Computed values

Q: What does r2SCAN meta-GGA give for Hf₄Nb₂Pt₆In₄SnSb (space group C2)?
A: The shear modulus is 58 GPa and the E is 153 GPa.

Q: What does r2SCAN meta-GGA give for Ga5(As4O13)(AsO4)3 (space group P3)?
A: The density is 4.35 g cm⁻³, the energy above the lowest-energy combination of other phases is 53 meV atom⁻¹ and the E_coh per atom is 4.36 eV atom⁻¹.

Q: What does derived from HSE06, and from the study of a defect (r2SCAN, against HSE06's band edges) give for Be on Al's site in CsRbTlAlS4 (space group C2/c)?
A: The impurity acceptor level depth, measured from the closest band edge is 1.21 eV.

Q: What does r2SCAN meta-GGA give for TlGa₅(OH)₆F₁₂ (space group P1̄)?
A: The shear modulus is 44 GPa and the E is 108 GPa.

Task: estimate the r2SCAN meta-GGA result for Na2MoO4 (space group P-1).
Answer: bulk modulus B_0 25 GPa

Q: What does r2SCAN meta-GGA give for InTaF₆ (space group R3̄m)?
A: The density is 5.03 g cm⁻³, the energy above the lowest-energy combination of other phases is 6 meV atom⁻¹ and the E_coh per atom is 5.08 eV atom⁻¹.

Q: What does the study of doping limits (r2SCAN, against HSE06's band edges) give for ordered Ba₀.₅Sr₀.₅V₂N₄ (space group P3̄1m)?
A: The E_CBM − E_pin for n-type doping is -0.55 eV and the p-type doping limit relative to the valence band maximum is 0.79 eV.

Task: estimate the r2SCAN meta-GGA result for BaZrGe3O9 (space group P-6c2).
Answer: density 4.46 g cm⁻³, energy above the lowest-energy combination of other phases 16 meV atom⁻¹ and E_coh per atom 5.66 eV atom⁻¹

Task: estimate the a hydrogen-like model (on r2SCAN's band mass) result for S incorporated on the As sublattice in ordered Cd₀.₅Zn₀.₅GeAs₂ (space group I4̄) (remark: a hydrogen-like estimate).
Answer: deepest defect level from the nearest band edge (HSE06) 0.00 eV and S donor level below the conduction band minimum (HSE06) 0.00 eV

Task: estimate the r2SCAN meta-GGA result for Sm₂Te₃ (samarium(III) telluride) (space group Pnma).
Answer: shear modulus 28 GPa and E 72 GPa

Q: What does r2SCAN meta-GGA give for Ba₅Al₄Ge₂O₇ (space group P3̄1c)?
A: The net magnetization is 0.00 Bohr magnetons per atom.

Task: estimate the r2SCAN meta-GGA result for HfMo2O8 (space group P-31c).
Answer: E_form -2.57 eV atom⁻¹

Task: estimate the RPA, on RPBE's structures result for a (001)-oriented surface of SrIr₄Al₂Si₂ (space group P4/mmm) (sites: 2).
Answer: CO adsorption energy E_ads calculated within the random-phase approximation (RPA) -0.49 eV

Task: estimate the r2SCAN+rVV10 result for Na2SiAs2 (space group Ibam).
Answer: density 3.17 g cm⁻³, energy above the lowest-energy combination of other phases -21 meV atom⁻¹ and E_coh per atom 3.11 eV atom⁻¹

Q: What does r2SCAN, against HSE06's band edges give for H at an interstitial site in spinel sodium tungstate?
A: The donor transition level below the conduction band minimum is 2.52 eV, the E_A − E_V is 4.24 eV, the deepest defect transition level, from the nearer of the VBM and CBM is 2.52 eV and the formation energy of H_i⁺ at the VBM relative to H₂ gas is -1.85 eV.

Task: estimate the r2SCAN meta-GGA result for β-Ca2SiO4 (space group P21/c).
Answer: shear modulus 57 GPa and E 145 GPa
Experimentally, Ca2SiO4 (phase not stated) has a Young's modulus of 140 GPa.

Q: What does r2SCAN+rVV10 give for Cs3VTe4 (space group Pnma)?
A: The fraction of the positive contribution to thermal expansion canceled by modes with negative Grüneisen parameters at 300 K (r2SCAN) is 0.00 %.

Task: estimate the r2SCAN+rVV10 result for LaRu₂B₂ (space group Fddd).
Answer: mean atomic volume 15.0 Å3/atom

Task: estimate the HSE06 with spin-orbit coupling result for Li₂Pb₂TeSe₂ (space group R3̄m).
Answer: offset of the lowest direct bandgap above the fundamental bandgap (HSE06 hybrid functional with spin–orbit interaction) 0.00 eV and E_g(HSE06) − E_g(HSE06+SOC) 0.69 eV

Q: What does DFT-LDA give for YScPd2 (space group Fm-3m)?
A: The mean atomic volume is 18.5 Å3/atom.

Q: What does r2SCAN+rVV10 give for NaBi12AlTe21 (space group P3)?
A: The mean atomic volume is 34.9 Å3/atom.

Q: What does r2SCAN meta-GGA give for a (130)-oriented surface of MgCuAl₂ (space group Cmcm)?
A: The work function is 4.08 eV.

Q: What does r2SCAN+rVV10 give for HoErFeB6 (space group Pbam)?
A: The density is 8.36 g cm⁻³ and the electronic density of states at the Fermi level N(E_F) is 0.123 per eV per atom.

Task: estimate the r2SCAN+rVV10 result for K3Mg2SbO6 (space group C2/m).
Answer: mean atomic volume 12.8 Å3/atom